Calculated properties

Crystal, Space group, Case, Theory, Remark, Work function [eV]
VSe₂, -, "substitutional Al impurity at the vanadium site in a sheet, +1.6% in-plane biaxial strain, 1 in 12 substituted", PBEsol, not the ground state, 5.19
tetragonal ordered Sc₀.₅In₀.₅N, P4/mmm, "(110) slab, 6.8 Å thick layer", PBEsol, -, 4.03
rhombohedral NiFe, R3̄m, "(112̄0) slab, 6.3 Å thick layer", PBE, -, 4.23
rock-salt ScSb, -, "(001) slab, 11.8 Å thick layer", RPBE, -, 4.22